When copper aluminum phosphide (Cu17AlP9) (Pmm2) is calculated with r2SCAN, the modulus of rigidity (G) is 49 GPa and the tensile modulus is 131 GPa. We ran r²SCAN+rVV10 on rubidium silver phosphide (Rb13Ag2P5) (Cmcm) and found that its mass density is 3.36 g/cm3, its energy relative to competing phases is 0 meV atom⁻¹ and its cohesive energy is 2.09 eV/atom.